DFT results

gaseous TeH(NHtBu), name: (tert-butylamido)hydridotellurium / ωB97M-V without VV10//ωB97X-D3(BJ) (remark: not checked against measurements) / orientationally averaged static electronic polarizability 14.9 Å³
GeAsSe in Pnna, Te on the Se site / hybrid DFT (HSE06) (remark: this charge state isn't settled) / shortest Te–Ge separation, defect charge +1 2.57 Å / Te displacement from the ideal lattice site, charge state +1 0.21 Å
the reaction cyclo[CH2CH2CH2CH2CH]* → cyclo[CH2CH2CH2CHCH]* + H* on Al-terminated D023-ZrAl3(110) / harmonic transition-state theory on rev-vdW-DF2 (remark: this method missed its lab check on barriers) / log10 of the forward rate coefficient in s⁻¹ at 200 °C 3.8 / log10 of the forward rate coefficient in s⁻¹ at 300 °C 5.4 / log10 of the forward rate coefficient in s⁻¹ at 400 °C 6.5 / log₁₀(k_−1/s⁻¹), reverse step, per site with θ = 1 for each reacting adsorbate, T = 300 °C 5.0
amorphous oxide with a metal composition of In:Ga:Zn = 2:3:1, Ga atom (neighbours O at 1.82, 1.84, 1.88 and 2.00 Å; nearest metal Ga at 3.01 Å; 4.82 Å from the defect) at an O vacancy (charge +1; the missing O was bonded to 1 In and 2 Ga; nearest metals Ga at 1.8 Å, In at 2.0 Å, Ga at 2.2 Å, Zn at 3.0 Å and In at 3.2 Å) / HSE06 on r²SCAN geometries (remark: not checked against measurements; a learned potential made the glass; this method's Ga and In couplings were 30 to 70% too small in two measured radicals; the isotropic part lacks core polarization; this form is never the stable one in HSE06) / ⁶⁹Ga isotropic HFC constant 48.4 MHz / ⁶⁹Ga hyperfine tensor eigenvalue closest to zero 46.0 MHz / ⁶⁹Ga hyperfine tensor eigenvalue of second-largest magnitude 46.2 MHz / largest-magnitude ⁶⁹Ga A-tensor principal component 52.9 MHz